Computed values

Within LDA, LiAgS in F-43m is found to have a mh* (harmonic average over directions) of 0.242 m0, a G_Hill of 23.98 GPa, a modulus of elasticity (Hill average) of 64.51 GPa, a C11 of 98.36 GPa and a C12 of 54.78 GPa.
HfO9Pb3Sn2 in Cmmm was studied in r²SCAN (remark: doubtful), where its mh* (harmonic average over directions) equals 1.742 m0.
Within LDA, stannic sulfide in Fd-3m (+2.25% biaxial strain in the (001) plane) (remark: doubtful) is found to have a mh* (harmonic average over directions) of 1.092 m0.
Within PBE, ordered Sc0.8In0.2N in Immm (-0.8% biaxial strain in the (010) plane) is found to have a mh* (harmonic average over directions) of 0.467 m0, a ΔE vs. the undeformed cell of 1.947 meV per atom and an average in-plane stress (tensile positive) of -3.160 GPa.
Within vdW-DF, BN2Sc in P3m1 is found to have a mh* (harmonic average over directions) of 1.279 m0.
Br3Cs3I3Lu in R3m (at 1 GPa) was studied in PBE, where its mh* (harmonic average over directions) equals 1.579 m0.
Ge2MgO4Zn in P3m1 was studied in PBEsol, where its mh* (harmonic average over directions) equals 2.589 m0.
Within r²SCAN, ordered Zr0.5Ti0.5S2 in P4/nbm is found to have a mh* (harmonic average over directions) of 1.323 m0.
Within PBE, Ag5Cl2PS4 in Amm2 is found to have a mh* (harmonic average over directions) of 1.425 m0.
Within PBEsol, cadmium diphosphide in I4122 (+1.5% shear strain between [110] and [001]) is found to have a mh* (harmonic average over directions) of 0.663 m0, a ΔE vs. the undeformed cell of 0.641 meV per atom and a stress in shear of 0.631 GPa.
La4O4SSe in P2/m was studied in PBE, where its mh* (harmonic average over directions) equals 1.276 m0.
Within PBEsol, K2O7Zn6 in P42/mnm (+1.5% biaxial strain in the (100) plane) (remark: doubtful) is found to have a mh* (harmonic average over directions) of 1.099 m0.